{"compound": "gas-phase protolysis Ru(Me-amd)2(CO)2 + HCl → Ru(Me-amd)Cl(CO)2 + HMe-amd", "system": "HMe-amd: N,N'-dimethylacetamidine, Me-amd: N,N'-dimethylacetamidinate", "method": "PW6B95-D3(BJ) on a saddle from the learned potential OrbMol-v2", "remark": "not checked against measurements; DFT didn't confirm this saddle", "transition-state electronic energy relative to the separated reactants (singlet path, step 1 of 2) [kJ/mol]": -12.1}
{"compound": "gas-phase reaction Pt(NH2)F5 + NH3 → Pt(NH2)2F4 + HF", "method": "PBE0-D3(BJ) on a saddle from the learned potential OrbMol-v2", "remark": "not checked against measurements; DFT didn't confirm this saddle; strong spin-orbit coupling is left out", "transition-state electronic energy relative to the separated reactants (singlet path) [kJ/mol]": -5.0}
{"compound": "the gas-phase ligand exchange Ti(CH3)Cl3 + AlI3 → TiCl3I + Al(CH3)I2", "method": "ωB97M-V on a saddle from the learned potential OrbMol-v2", "remark": "not checked against measurements; DFT didn't confirm this saddle", "transition-state electronic energy relative to the separated reactants (singlet path) [kJ/mol]": 16.0}
{"compound": "gas-phase protolysis Ir(cod)Cp + HCl → Ir(cod)Cl + CpH", "system": "cod: 1,5-cyclooctadiene", "method": "PW6B95-D3(BJ) on a saddle from the learned potential OrbMol-v2", "remark": "not checked against measurements; DFT didn't confirm this saddle", "transition-state electronic energy relative to the separated reactants (singlet path) [kJ/mol]": 85.1}